Simulation summary

According to r2SCAN+rVV10, RhTaO₄ (I4₁md) has a formation energy of -2.23 eV/atom. At the DFT-r2SCAN level, Heusler ScPd₂Sn shows a density of 8.94 g/cm³, an energy above competing phases of -36 meV/atom, a cohesive energy of 4.76 eV/atom and a states at Fermi level of 0.42 per eV per atom. At the r2SCAN+rVV10 level, Sr4Bi2O (I4mm) shows a binding energy of a hydrogen-like donor of 9.3 meV, an orbital radius of a hydrogen-like donor of 35.2 Å and a static permittivity that screens a point charge of 20.9. According to DFT-HSE06, Bi₃VO₇ (P-1) has a calculated least direct gap of 3.84 eV and a calculated band gap with spin-orbit coupling of 3.62 eV. According to DFT-r2SCAN, TaMoB₂ (Amm2) has a bulk modulus of 312 GPa. At the DFT-r2SCAN level, Na₂La₄Ge₂Te₃ (P-3m1) shows a mean surface energy of the equilibrium shape of 0.34 J/m², a share of the equilibrium shape on its main form of face of 52 %, a flatness of the equilibrium shape of 2.43, an elongation of the equilibrium shape of 1, a sphericity of the equilibrium shape of 0.74 and a formation energy of a 5 nm particle of -1.242 eV per atom. According to DFT-r2SCAN, trigermanium tetranitride (P31c) has a depth of the self-trapped hole's level of 0.92 eV and a hole self-trapping energy of 0.27 eV. According to r2SCANh, Sr₇ZnSn₈O₂₄ (P4mm) (non-spin-polarized) has a formation energy of -2.34 eV/atom. According to DFT-HSE06, K4(O2)3 (C2) has a calculated band gap of 0.00 eV. According to DFT-r2SCAN, NH₄In₄I₅ (P-4) has a calculated band gap of 1.90 eV. At the r2SCAN+rVV10 level, K₆MnSe₄ (P6₃mc) shows a shear modulus of 11 GPa and a Young's modulus of 28 GPa. According to DFT-r2SCAN, Fe2Co2BAs2 (I4/m) has a largest atomic moment of 2.41 μB, a magnetisation of 0.00 T, a size of the spin polarisation at Fermi level of 0.00 % and a lead of parallel spins over the best other order of -24.6 meV per magnetic atom. At the r2SCAN+rVV10 level, Rb₃Ca₂F₇ (I4/mmm) shows a calculated band gap of 6.93 eV. According to DFT-r2SCAN, a Zr₄TiGe₃(110) slab (I4/mcm) has a surface energy of 1.88 J/m2. At the DFT-HSE06 level, In4Se5S (C2/m) shows a calculated band gap of 0.30 eV. At the DFT-r2SCAN level, the (10-14) surface of TmYBi2 (R-3m) (slab: large) shows an adsorption energy of COOH by r2SCAN of -0.69 eV.